DFT results

Task: estimate the HSE06 result for S3Y2 in Ia-3.
Answer: computed bandgap energy 3.18 eV
As measured, S3Y2 (monoclinic, P21/m) has a band gap of 2.58 eV.

Task: estimate the optB88-vdW result for Cd6PbS3Te4 in R3m (remark: doubtful: it includes the strain energy of another functional's geometry).
Answer: ΔE_f -0.47 eV per atom